Calculated properties

formula  case  functional  remark  result
Si0.5Ge0.5(100) with the buckled-dimer p(2×2) reconstruction, originally bare, with an adsorbed O density of 3.3 atoms nm⁻²  surface area of 1.23 nm² per cell  r2SCAN+rVV10  a rebuilt layer, which a real surface needn't reach; one random arrangement of the alloy  mean Bader charge of added O bonded to 2 Si -1.68 e; average O–Si distance for added O with 2 bonded Si neighbours 1.640 Å
initially bare Cu(100), after adsorbing 3.9 F per nm²  1.01 nm² cell  r2SCAN+rVV10  -  mean Bader charge of added F bonded to 2 Cu -0.71 e; average F–Cu distance for added F with 2 bonded Cu neighbours 1.940 Å
amorphous Si2N2O surface carrying 1.7 NH2, 3.4 OH and 3.4 NH per nm², with 6.8 HCl per nm² adsorbed  surface area of 1.18 nm² per cell  r2SCAN+rVV10  a rebuilt layer, which a real surface needn't reach; one patch of a glass that a learned potential made; the starting surface has a lower form  mean Bader charge of added Cl bonded to 1 Si -0.78 e; average Cl–Si distance for added Cl with 1 bonded Si neighbours 2.037 Å
Ge(100) 2×1 with both atoms of every dimer bearing one H, and Br in place of 4.7 H per nm²  surface area of 1.28 nm² per cell  r2SCAN+rVV10  -  mean Bader charge of added Br bonded to 1 Ge -0.43 e; average Br–Ge distance for added Br with 1 bonded Ge neighbours 2.314 Å
initially bare hexagonal La2O3(0001), after replacing 0.8 O per nm² by 2 F each  1.20 nm² cell  r2SCAN+rVV10  -  mean Bader charge of added F bonded to 3 La -0.83 e; average F–La distance for added F with 3 bonded La neighbours 2.540 Å
GaN(0001), with NH2 on three in four of the top Ga atoms and NH3 on the rest, after replacing 2.9 NH2 per nm² by Br  1.05 nm² cell  r2SCAN+rVV10  a rebuilt layer, which a real surface needn't reach; the polar slab has an unscreened field  mean Bader charge of added Br bonded to 1 Ga -0.60 e; average Br–Ga distance for added Br with 1 bonded Ga neighbours 2.389 Å
H-terminated Si(110) (one H per top Si atom) with 0.8 H per nm² replaced by I  surface area of 1.25 nm² per cell  r2SCAN+rVV10  -  mean Bader charge of added I bonded to 1 Si -0.54 e; average I–Si distance for added I with 1 bonded Si neighbours 2.489 Å